DFT results

Crystal  Symmetry  Theory  Remark  Energy of mixing from Sr6TiO8 and Ba6TiO8 in the Fm-3m structure [meV/atom]
Ba2Sr4TiO8  I4/mmm  SevenNet-l3i5+D3(BJ) (machine-learned potential)  doubtful: the cell and its end members may not have kept one structure  42.43